{"formula": "CrIrPt2", "sg": "P4/mmm", "xc": "r2SCAN", "mass density [g/cc]": 18.27, "decomposition energy (negative if stable) [meV/atom]": 61, "cohesive energy [eV/atom]": 5.74, "density of states at the Fermi energy [per eV per atom]": 1.06}
{"formula": "NbOF3", "sg": "Cmcm", "xc": "r2SCAN+rVV10", "formation energy [eV/atom]": -3.29}